AlCl₃ adsorption complex on hydroxylated m-ZrO₂(1̄11) (2.3 terminal OH/nm², 2.3 bridging OH/nm², 2.3 H₂O/nm²), molecular adsorption, coverage 0.75 nm⁻² / r2SCAN+rVV10 (remark: not checked against measurements; distant slab atoms move, so it may depend on the cell's size; a bond of the surface opens) / adsorption energy using one-half the total energy of free Al$_2$Cl$_6$ as the zero -2.74 eV
AlMe3 adsorbed on hydroxylated tetragonal SrTiO3(001), SrO-ended, with 3.3 OH that bridge two Sr and 3.3 lattice OH per nm², not dissociated, surface concentration 0.83E14 cm-2 / HSE06-D3//r2SCAN+rVV10 (remark: not checked against measurements; the real surface's reconstruction is left out; the surface is metastable, as it has a lower form; a bond of the surface opens) / adsorption energy with respect to half a free trimethylaluminum dimer -2.21 eV
one Xe atom on free-standing monolayer h-BN with a six-atom hole (one ring) whose 6 rim atoms each carry one H / RPBE-D3(0) on r2SCAN+rVV10 geometries (remark: r2SCAN+rVV10 missed its lab check on the few such cases measured) / physical adsorption energy (negative = energetically favorable) -0.152 eV
S_ad on CoSi(100) (mixed Co/Si termination), sulfur coverage of 1.3 nm⁻², most stable position / r2SCAN+rVV10 on rescaled rev-vdW-DF2 geometries (remark: the same calculation in rev-vdW-DF2 missed its lab check on pure metals; the slab may have a lower magnetic state; the clean slab may be magnetic) / ΔE$_{ads}$ for H$_2$S(g) + * → S* + H$_2$(g) (negative if exothermic) -1.48 eV
AlCl3 adsorbed on β-Si3N4(0001) with 6.0 NH2 and 6.0 NH per nm², coverage 0.67 per nm², intact / HSE06-D3//r2SCAN+rVV10 (remark: not checked against measurements) / adsorption energy using one-half the total energy of free Al$_2$Cl$_6$ as the zero -1.84 eV
AlMe3 adsorbed on hydroxylated wurtzite ZnO(10-10), with 3.0 terminal OH, 3.0 bridging OH and 3.0 H2O per nm², coverage 0.75 per nm², intact / HSE06-D3//r2SCAN+rVV10 (remark: not checked against measurements; a bond of the surface opens) / adsorption energy with respect to half a free trimethylaluminum dimer -1.09 eV
clean Ge(001)-2x1, reaction As4(g) → As4* (adsorption of a growth species), 2.56 nm² surface cell / rev-vdW-DF2//r2SCAN+rVV10 (remark: not checked against measurements) / E$_{ads}$ (negative for exothermic adsorption) -1.22 eV
AlMe3 adsorbed on bare α-Al2O3(1-102), coverage 0.82 per nm², intact / RPBE-D3//r2SCAN+rVV10 (remark: not checked against measurements) / adsorption energy with respect to half a free trimethylaluminum dimer -1.79 eV
adsorbed H atom on the Rh(110) surface, hydrogen coverage of 1.6 nm⁻², most stable position / r2SCAN+rVV10 on rescaled rev-vdW-DF2 geometries (remark: the same calculation in rev-vdW-DF2 missed its lab check on pure metals) / adsorption energy of H relative to ½ H$_2$(g) (negative = exothermic) -0.49 eV
atomic C on the Al/Ni-terminated NiAl(110) surface, 1.4 C atoms/nm², most stable site / BEEF-vdW on rescaled rev-vdW-DF2 geometries (remark: the same calculation in rev-vdW-DF2 missed its lab check on pure metals) / adsorption energy E$_{ads}$ of C referenced to CH$_4$(g) − 2 H$_2$(g) (negative when exothermic) 2.26 eV
one He atom on free-standing monolayer 1H-WS2 with two S vacancies, one in each face and as close as they can be / r2SCAN+rVV10 (remark: r2SCAN+rVV10 missed its lab check on the few such cases measured) / physical adsorption energy (negative = energetically favorable) -0.021 eV
C adatom on the Si-terminated NiSi$_2$(111) surface, carbon coverage of 2.0 nm⁻², most stable position / BEEF-vdW on rescaled rev-vdW-DF2 geometries (remark: the same calculation in rev-vdW-DF2 missed its lab check on pure metals) / adsorption energy E$_{ads}$ of C referenced to CH$_4$(g) − 2 H$_2$(g) (negative when exothermic) 3.33 eV
one Ne atom on free-standing graphene with a 21.8° tilt boundary of pentagons and heptagons / RPBE-D3(0) on r2SCAN+rVV10 geometries (remark: r2SCAN+rVV10 missed its lab check on the few such cases measured) / physical adsorption energy (negative = energetically favorable) -0.031 eV
H_ad on IrAl(110) (mixed Al/Ir termination), hydrogen coverage of 2.0 nm⁻², most stable position / RPBE on rescaled rev-vdW-DF2 geometries (remark: the same calculation in rev-vdW-DF2 missed its lab check on pure metals) / adsorption energy of H relative to ½ H$_2$(g) (negative = exothermic) -0.50 eV
atomic Si on the Al/Sc-terminated Al3Sc(111) surface, 1.1 Si atoms/nm², most stable site / RPBE on rescaled rev-vdW-DF2 geometries (remark: the same calculation in rev-vdW-DF2 missed its lab check on pure metals) / adsorption energy (Si taken from solid Si, negative if exothermic) -0.35 eV
clean AlN(0001)-2×2 with Al adatoms, reaction GaCH3(g) → GaCH3* (adsorption of a growth species), 1.00 nm² cell / RPBE//r2SCAN+rVV10 (remark: not checked against measurements; includes a rearrangement of the surface) / E$_{ads}$ (negative for exothermic adsorption) -2.08 eV
one molecule of CO$_2$ on a pristine free-standing double layer of hexagonal SiO$_2$ / rev-vdW-DF2 on r2SCAN+rVV10 geometries (remark: r2SCAN+rVV10 missed its lab check on the few such cases measured) / physical adsorption energy (negative = energetically favorable) -0.152 eV / intrapore well energy relative to the isolated guest 0.198 eV
BH3 adsorbed on Si0.5Ge0.5(100)-(2×1), with one H on each dimer atom, coverage 0.82 per nm², intact / rev-vdW-DF2//r2SCAN+rVV10 (remark: not checked against measurements; one random arrangement of the alloy) / adsorption energy using one-half the total energy of free B$_2$H$_6$ as the zero 0.19 eV
AlMe3 adsorbed on Co(0001), with a full layer of H in fcc hollows, coverage 1.19 per nm², intact / r2SCAN+rVV10 (remark: not checked against measurements) / adsorption energy with respect to half a free trimethylaluminum dimer -0.03 eV
adsorbed N atom on the Ru(10$\bar{1}$0) surface, nitrogen coverage of 1.4 nm⁻², most stable position / RPBE on rescaled rev-vdW-DF2 geometries (remark: the same calculation in rev-vdW-DF2 missed its lab check on pure metals) / E$_{ads}$(N) vs. NH$_3$(g) − 3/2 H$_2$(g) (exothermic if < 0) 0.46 eV
P_ad on CoAl(110) (mixed Al/Co termination), phosphorus coverage of 1.5 nm⁻², most stable position / rev-vdW-DF2 (remark: this method missed its lab check on pure metals) / E$_{ads}$(P) vs. PH$_3$(g) − 3/2 H$_2$(g) (exothermic if < 0) -1.57 eV
isolated Xe atom on a free-standing pristine graphene sheet / rev-vdW-DF2 on r2SCAN+rVV10 geometries (remark: r2SCAN+rVV10 missed its lab check on the few such cases measured) / physical adsorption energy (negative = energetically favorable) -0.152 eV
atomic F on the Si-terminated C54-TiSi2(111) surface, axes a < b < c, 1.5 F atoms/nm², most stable site / RPBE on rescaled rev-vdW-DF2 geometries (remark: the same calculation in rev-vdW-DF2 missed its lab check on pure metals; the clean surface is partly reconstructed) / adsorption energy (F taken from gaseous HF minus ½ H2, negative if exothermic) -1.03 eV
atomic C on the Al-terminated θ-CuAl2(001) surface, carbon coverage of 1.4 nm⁻², most stable position / rev-vdW-DF2 (remark: this method missed its lab check on pure metals) / adsorption energy E$_{ads}$ of C referenced to CH$_4$(g) − 2 H$_2$(g) (negative when exothermic) 2.09 eV
H_ad on RhAl(110) (mixed Al/Rh termination), hydrogen coverage of 1.3 nm⁻², most stable position / r2SCAN+rVV10 on rescaled rev-vdW-DF2 geometries (remark: the same calculation in rev-vdW-DF2 missed its lab check on pure metals) / adsorption energy of H relative to ½ H$_2$(g) (negative = exothermic) -0.57 eV
AlCl₃/amorphous HfO₂ adsorption system with a bare substrate, molecular adsorption, coverage 0.84 nm⁻² / r2SCAN+rVV10 (remark: not checked against measurements; one small patch, and a learned potential made the glass) / adsorption energy using one-half the total energy of free Al$_2$Cl$_6$ as the zero -2.99 eV
adsorbed S atom on the Al(111) surface, sulfur coverage of 2.0 nm⁻², most stable position / BEEF-vdW on rescaled rev-vdW-DF2 geometries (remark: the same calculation in rev-vdW-DF2 missed its lab check on pure metals) / ΔE$_{ads}$ for H$_2$S(g) + * → S* + H$_2$(g) (negative if exothermic) -1.78 eV
AlMe3 adsorbed on GaN(10-10), with one OH on each top Ga and one H on each top N, not dissociated, surface concentration 1.01E14 cm-2 / ωB97M-V//r2SCAN+rVV10 (remark: not checked against measurements) / adsorption energy with respect to half a free trimethylaluminum dimer -1.02 eV
AlCl3 adsorbed on bare zinc-blende ZnS(110), not dissociated, surface concentration 0.82E14 cm-2 / ωB97M-V//r2SCAN+rVV10 (remark: the same calculation in r2SCAN+rVV10 missed its lab check) / adsorption energy using one-half the total energy of free Al$_2$Cl$_6$ as the zero -1.35 eV
AlMe3 adsorbed on fluorinated anatase TiO2(001), with 4.7 terminal F per nm², not dissociated, surface concentration 0.78E14 cm-2 / r2SCAN+rVV10 (remark: not checked against measurements; the real surface's reconstruction is left out; at best metastable, as a reacted form is lower in r2SCAN+rVV10) / adsorption energy with respect to half a free trimethylaluminum dimer -0.92 eV
atomic H on the Ir(111) surface, 1.7 H atoms/nm², most stable site / r2SCAN+rVV10 on rescaled rev-vdW-DF2 geometries (remark: the same calculation in rev-vdW-DF2 missed its lab check on pure metals) / adsorption energy of H relative to ½ H$_2$(g) (negative = exothermic) -0.58 eV
one molecule of H$_2$ on a suspended monolayer h-BN membrane lacking one nitrogen atom and the three atoms bonded to it (all 6 pore-rim atoms replaced by oxygen) / rev-vdW-DF2 on r2SCAN+rVV10 geometries (remark: r2SCAN+rVV10 missed its lab check on the few such cases measured) / physical adsorption energy (negative = energetically favorable) -0.076 eV